Calculated properties

Crystal & Space group & System & Theory & Remark & Result \\
\hline
SrAlBi$_2$ & P4/mmm, tetragonal & - & LDA & - & D(E) averaged from about 0.4 eV below to about 0.4 eV above E$_F$ 0.442 states/eV per atom \\
W$_2$B$_3$ & Cmcm, orthorhombic & - & BLYP & - & D(E) averaged from about 0.4 eV below to about 0.4 eV above E$_F$ 0.397 states/eV per atom \\
NiCoPdMoGe2 & No. 99 & 1/1 superlattice & optB88-vdW & doubtful: the average over energy may be far from the value at the Fermi level itself, and can even change the other way & D(E) averaged from about 0.4 eV below to about 0.4 eV above E$_F$ 0.882 states/eV per atom \\
IrPtAl$_2$ & Fm-3m, cubic & (1,1) superlattice & r²SCAN & - & D(E) averaged from about 0.4 eV below to about 0.4 eV above E$_F$ 0.512 states/eV per atom \\
Ni$_2$MnFe & Pmmm, orthorhombic & (3,3) superlattice & GGA-PBEsol & doubtful & D(E) averaged from about 0.4 eV below to about 0.4 eV above E$_F$ 0.920 states/eV per atom; spin polarisation in the vicinity of the Fermi level -5.27 %; G$_H$ 101.3 GPa; Young's modulus (Voigt–Reuss–Hill average) 255.4 GPa; maximum spin magnetic moment on a single atom 2.750 Bohr magnetons; Poisson's ratio (Voigt–Reuss–Hill average) 0.260 \\
MoWFe2Pt4 & P4/mmm & 2 + 2 superlattice & LDA & - & D(E) averaged from about 0.4 eV below to about 0.4 eV above E$_F$ 0.780 states/eV per atom; spin polarisation in the vicinity of the Fermi level -25.24 %; maximum spin magnetic moment on a single atom 2.816 Bohr magnetons; orbital moment m$_{orb}$ of the most strongly magnetic element 0.066 Bohr magnetons \\
B27-titanium monoboride & - & - & r²SCAN & - & D(E) averaged from about 0.4 eV below to about 0.4 eV above E$_F$ 0.493 states/eV per atom \\
ordered Pt$_2$AgIn$_{0.5}$Ga$_{0.5}$ & P4/mmm, tetragonal & (2,2) superlattice & GGA-PBEsol & - & D(E) averaged from about 0.4 eV below to about 0.4 eV above E$_F$ 0.283 states/eV per atom \\
Y$_2$CuInC & P4/mmm, tetragonal & - & r²SCAN & - & D(E) averaged from about 0.4 eV below to about 0.4 eV above E$_F$ 0.631 states/eV per atom \\
Ba2TaNbO6 & P4/mmm & 1 + 1 superlattice & r²SCAN & - & D(E) averaged from about 0.4 eV below to about 0.4 eV above E$_F$ 0.249 states/eV per atom \\
Cr3Mo3Si2 & R32 & 1 + 1 superlattice & GGA-PBEsol & - & D(E) averaged from about 0.4 eV below to about 0.4 eV above E$_F$ 0.635 states/eV per atom \\
Y4PdPtAl2 & Pmm2 & 1 + 1 superlattice & HLE17 & - & D(E) averaged from about 0.4 eV below to about 0.4 eV above E$_F$ 0.982 states/eV per atom \\